DFT results

[PET-OMat-S (machine-learned potential)] monoclinic Al3 Ir4 Sn3 (No. 10): bulk modulus B0 = 150 GPa
[DFT-HSE06] rhombohedral Al1 C1 Ta2 (No. 160) (remark: doubtful: it includes the strain energy of another functional's geometry): ΔEf = -0.7 eV atom⁻¹